First-principles data

According to PBE0-D3(BJ)//ωB97X-D3(BJ), Co(SiH3)(g) dissociating to Co(g) and SiH3(g) (remark: not checked against measurements) has a bond dissociation energy at 0 K of 2.39 eV. At the PBE0-D3(BJ)//ωB97X-D3(BJ) level, the gas-phase dissociation SnMe(SiH3) → SnMe + SiH3 (remark: not checked against measurements) shows a bond dissociation energy at 0 K of 2.17 eV. According to CCSD(T)//ωB97X-D3(BJ), the reaction In(O2CH)2(g) → In(O2CH)(g) + O2CH(g) (remark: not checked against measurements) has a bond dissociation energy at 0 K of 2.28 eV. According to r²SCAN-D4//ωB97X-D3(BJ), the gas-phase dissociation NiCl2(NMe3) → NiCl2 + NMe3 (remark: not checked against measurements) has a bond dissociation energy at 0 K of 1.36 eV. According to PBE0-D3(BJ)//ωB97X-D3(BJ), the gas-phase dissociation SnCl3(OSiMe3) → SnCl3 + OSiMe3 (remark: not checked against measurements) has a bond dissociation energy at 0 K of 3.70 eV. According to PBE0-D3(BJ)//ωB97X-D3(BJ), the gas-phase dissociation MoCp2(OH)2 → MoCp(OH)2 + Cp (remark: not checked against measurements; a ground state's spin is unsure) has a bond dissociation energy at 0 K of 2.41 eV. According to ωB97M-V//ωB97X-D3(BJ), the gas-phase dissociation TiF4(NCMe) → TiF4 + MeCN (NCMe: acetonitrile) (remark: not checked against measurements) has a bond dissociation energy at 0 K of 0.52 eV. According to B2GP-PLYP-D3(BJ)//ωB97X-D3(BJ), Mg(OH)(g) dissociating to Mg(g) and OH(g) (remark: not checked against measurements) has a bond dissociation energy at 0 K of 3.10 eV. At the CCSD(T)//ωB97X-D3(BJ) level, the gas-phase dissociation RuO3F2 → RuO3F + F (remark: not checked against measurements; some of this molecule's thresholds have a large triples correction) shows a bond dissociation energy at 0 K of 1.75 eV. According to B2GP-PLYP-D3(BJ)//ωB97X-D3(BJ), the gas-phase dissociation Zr(SiMe3)Cl3 → ZrCl3 + SiMe3 (remark: not checked against measurements) has a bond dissociation energy at 0 K of 2.53 eV. According to CCSD(T)//ωB97X-D3(BJ), the gas-phase bond fission of TaCl2(OH) yielding TaCl(OH) + Cl (remark: not checked against measurements; a ground state's spin is unsure) has a bond dissociation energy at 0 K of 4.88 eV. At the CCSD(T)//ωB97X-D3(BJ) level, the gas-phase dissociation SnMe(CF3) → Sn(CF3) + CH3 (remark: not checked against measurements) shows a bond dissociation energy at 0 K of 2.42 eV. According to PBE0-D3(BJ)//ωB97X-D3(BJ), the gas-phase dissociation CH3CO → CH2=C=O + H (parent molecule: acetyl radical) (remark: not checked against measurements) has a bond dissociation energy at 0 K of 1.78 eV. At the CCSD(T)//ωB97X-D3(BJ) level, the gas-phase bond fission of CHF2 yielding CF2 + H (remark: not checked against measurements) shows a bond dissociation energy at 0 K of 2.66 eV. At the r²SCAN-D4//ωB97X-D3(BJ) level, Ga(NH3)(g) dissociating to Ga(g) and NH3(g) (remark: not checked against measurements) shows a bond dissociation energy at 0 K of 0.43 eV. At the ωB97M-V//ωB97X-D3(BJ) level, the reaction Fe(CO)2(NO)2(g) → Fe(CO)2(NO)(g) + NO(g) (remark: not checked against measurements; spin-contaminated) shows a bond dissociation energy at 0 K of 1.57 eV. According to B2GP-PLYP-D3(BJ)//ωB97X-D3(BJ), the gas-phase dissociation HfF4(thf) → HfF4 + THF (thf: tetrahydrofuran) (remark: not checked against measurements) has a bond dissociation energy at 0 K of 1.13 eV. According to PBE0-D3(BJ)//ωB97X-D3(BJ), the gas-phase dissociation TiF4(SMe2) → TiF3(SMe2) + F (remark: not checked against measurements) has a bond dissociation energy at 0 K of 5.30 eV. At the B2GP-PLYP-D3(BJ)//ωB97X-D3(BJ) level, the gas-phase dissociation ZnEt(tBu) → Zn(tBu) + C2H5 (remark: not checked against measurements) shows a bond dissociation energy at 0 K of 2.62 eV. According to CCSD(T)//ωB97X-D3(BJ), the gas-phase dissociation ZnH(NMe2) → ZnH + NMe2 (remark: not checked against measurements) has a bond dissociation energy at 0 K of 3.21 eV. According to B2GP-PLYP-D3(BJ)//ωB97X-D3(BJ), the gas-phase dissociation Si(OH)(OtBu)2 → Si(OH)(OtBu) + OtBu (remark: not checked against measurements) has a bond dissociation energy at 0 K of 3.01 eV. According to PBE0-D3(BJ)//ωB97X-D3(BJ), the gas-phase dissociation AsMe2(NCO) → AsMe(NCO) + CH3 (remark: not checked against measurements) has a bond dissociation energy at 0 K of 2.65 eV. At the B2GP-PLYP-D3(BJ)//ωB97X-D3(BJ) level, the gas-phase bond fission of Ge(O)H yielding GeH + O (remark: not checked against measurements) shows a bond dissociation energy at 0 K of 4.46 eV. At the PBE0-D3(BJ)//ωB97X-D3(BJ) level, the gas-phase dissociation GeH2Et2 → GeH2Et + C2H5 (remark: not checked against measurements) shows a bond dissociation energy at 0 K of 3.07 eV. At the ωB97M-V//ωB97X-D3(BJ) level, the gas-phase dissociation RhFCl2 → RhCl2 + F (remark: not checked against measurements) shows a bond dissociation energy at 0 K of 2.73 eV. According to r²SCAN-D4//ωB97X-D3(BJ), the gas-phase bond fission of Si2H4 yielding Si2H3 + H (parent molecule: disilene) (remark: not checked against measurements) has a bond dissociation energy at 0 K of 3.30 eV. At the ωB97M-V//ωB97X-D3(BJ) level, the gas-phase dissociation Ir(MeCp)(CO)2 → Ir(CO)2 + MeCp (remark: not checked against measurements) shows a bond dissociation energy at 0 K of 3.99 eV. According to B2GP-PLYP-D3(BJ)//ωB97X-D3(BJ), the gas-phase bond fission of InHI yielding InI + H (remark: not checked against measurements) has a bond dissociation energy at 0 K of 0.71 eV. At the ωB97M-V//ωB97X-D3(BJ) level, the gas-phase dissociation SiBr(NMe2) → Si(NMe2) + Br (remark: not checked against measurements) shows a bond dissociation energy at 0 K of 3.83 eV. At the r²SCAN-D4//ωB97X-D3(BJ) level, the gas-phase bond fission of SnFI2 yielding SnI2 + F (remark: not checked against measurements) shows a bond dissociation energy at 0 K of 3.33 eV. According to ωB97M-V//ωB97X-D3(BJ), the reaction WF2(OH)(g) → WF2(g) + OH(g) (remark: not checked against measurements; a ground state's spin is unsure) has a bond dissociation energy at 0 K of 4.16 eV. According to PBE0-D3(BJ)//ωB97X-D3(BJ), the gas-phase bond fission of ScH2 yielding ScH + H (remark: not checked against measurements; a ground state's spin is unsure) has a bond dissociation energy at 0 K of 2.73 eV.